1. GaP<sub>3</sub>O<sub>9</sub> (space group P2<sub>1</sub>/c, #14), (0 1 0) slab, outermost layer O, subsurface PO: r2SCAN outer atoms move out from slab middle (O) 0.15 Å
2. SrLiBO<sub>3</sub> (space group P2<sub>1</sub>/c, #14), (0 1 0) slab, outermost layer O, subsurface Li: r2SCAN outer atoms move out from slab middle (O) -0.14 Å
3. TaS<sub>4</sub> (space group C2/c, #15), (0 1 0) slab, outermost layer S, subsurface 2 S: r2SCAN+rVV10 outer atoms move out from slab middle (S) 0.04 Å
4. Sr<sub>4</sub>OCl<sub>6</sub> (space group P6<sub>3</sub>mc, #186), (21-30) slab, outermost layer Cl, subsurface Cl (out of SrOCl), Cl, a half-occupied layer of Sr, Sr, 2 Cl, a half-occupied layer of Sr, SrO (out of SrOCl) and Cl: r2SCAN+rVV10 outer atoms move out from slab middle (Cl) -0.03 Å
5. W<sub>2</sub>N (space group P6<sub>3</sub>/mmc, #194), (10-11) slab, outermost layer N, subsurface W: r2SCAN outer atoms move out from slab middle (N) -0.19 Å
6. ordered Hg<sub>0.5</sub>Cd<sub>0.5</sub>Te (space group P-4m2, #115), (0 0 1) slab, outermost layer a half-occupied layer of Hg, subsurface Te: r2SCAN+rVV10 outer atoms move out from slab middle (Hg) -1.43 Å
7. cuprostibite (Cu<sub>2</sub>Sb), (0 0 1) slab, outermost layer Sb, subsurface Cu: r2SCAN outer atoms move out from slab middle (Sb) 0.10 Å
8. SnAg<sub>2</sub>SiTe<sub>4</sub> (space group Fmm2, #42), (1 1 0) slab, outermost layer Te, subsurface Te and Ag<sub>2</sub>SnSi: r2SCAN+rVV10 outer atoms move out from slab middle (Te) -0.48 Å
9. Sr<sub>6</sub>Te<sub>3</sub>SeS<sub>2</sub> (space group C2/m, #12), (0 1 0) slab, outermost layer Sr<sub>2</sub>TeS, subsurface Sr<sub>2</sub>TeSe: r2SCAN+rVV10 outer atoms move out from slab middle (Te) 0.28 Å, outer atoms move out from slab middle (S) -0.25 Å, outer atoms move out from slab middle (Sr) -0.17 Å
10. Ba7Ga4Sb9 (space group Pmmn), (001) surface, ending in Sb over Ba, Ba2Sb4, 2 Ga and 2 Ga: r2SCAN+rVV10 outer atoms move out from slab middle (Sb) -0.38 Å
11. Zr<sub>4</sub>AlN<sub>3</sub> (space group P6<sub>3</sub>/mmc, #194), (10-10) slab, outermost layer Al (out of AlZr<sub>2</sub>N<sub>2</sub>), subsurface 2 Zr (out of Zr<sub>4</sub>N<sub>2</sub>), 2 N (out of AlZr<sub>2</sub>N<sub>2</sub>), AlZr<sub>2</sub> (out of AlZr<sub>2</sub>N<sub>2</sub>), Zr<sub>2</sub>N<sub>2</sub> (out of Zr<sub>4</sub>N<sub>2</sub>), Zr<sub>2</sub>N<sub>2</sub> (out of AlZr<sub>2</sub>N<sub>2</sub>) and AlZr<sub>2</sub>N<sub>2</sub>: r2SCAN outer atoms move out from slab middle (Al) -0.47 Å
12. Sn<sub>2</sub>Sr<sub>3</sub>O<sub>7</sub> (space group I4/mmm, #139), (1 1 0) slab, outermost layer a half-occupied layer of O, subsurface Sr<sub>3</sub>Sn<sub>2</sub>O<sub>3</sub>: r2SCAN outer atoms move out from slab middle (O) -0.39 Å
13. NbFeO<sub>4</sub> (space group C2/m, #12), (0 1 0) slab, outermost layer a half-occupied layer of NbFeO4, subsurface NbFeO4: r2SCAN+U outer atoms move out from slab middle (Nb) -0.08 Å, outer atoms move out from slab middle (Fe) -0.07 Å
14. MnNiCa<sub>3</sub>O<sub>6</sub> (space group R-3c, #167), (11-20) slab, outermost layer 2 Ca, subsurface 2 O: r2SCAN+U outer atoms move out from slab middle (Ca) -0.21 Å
15. Pd<sub>4</sub>Mn (space group I4/m, #87), (1 1 0) slab, outermost layer a half-occupied layer of Mn, subsurface Pd: r2SCAN outer atoms move out from slab middle (Mn) -0.26 Å
16. Y5Sb4S (space group I4/m), (001) surface, ending in Y5Sb4S over Y5Sb4S: r2SCAN+rVV10 outer atoms move out from slab middle (Y) -0.18 Å, outer atoms move out from slab middle (Sb) 0.20 Å, outer atoms move out from slab middle (S) -0.22 Å
17. Al<sub>2</sub>Sr<sub>5</sub>As<sub>6</sub> (space group Pbam, #55), (0 1 0) slab, outermost layer a half-occupied layer of Sr, subsurface Sr and As: r2SCAN+rVV10 outer atoms move out from slab middle (Sr) -0.41 Å
18. Te (space group R-3, #148), (02-21) slab, outermost layer Te, subsurface Te and Te: r2SCAN+rVV10 outer atoms move out from slab middle (Te) -0.39 Å
19. Al<sub>3</sub>AgCa<sub>3</sub>Ge<sub>2</sub> (space group P-62m, #189), (10-10) slab, outermost layer Ca, subsurface Ge: r2SCAN outer atoms move out from slab middle (Ca) -0.03 Å
20. PbTi2O5 (space group Pmmn), (010) surface, ending in O over Ti, O and PbO: r2SCAN outer atoms move out from slab middle (O) 0.08 Å
21. Sr<sub>6</sub>MnInB<sub>6</sub>O<sub>18</sub> (space group P-1, #2), (1 -1 2) slab, outermost layer O, subsurface O, 2 O, B and Sr: r2SCAN+U outer atoms move out from slab middle (O) -0.37 Å
22. IrSiSe (space group P2<sub>1</sub>/c, #14), (0 0 1) slab, outermost layer Se, subsurface Si: r2SCAN outer atoms move out from slab middle (Se) 0.00 Å
23. Li2PdSb (space group F-43m), (100) surface, ending in half a plane of LiPd over LiSb: r2SCAN outer atoms move out from slab middle (Li) 0.02 Å, outer atoms move out from slab middle (Pd) -0.49 Å
24. SrSiN2 (space group P21/c), (110) surface, ending in N over Si, N and Sr: r2SCAN outer atoms move out from slab middle (N) -0.26 Å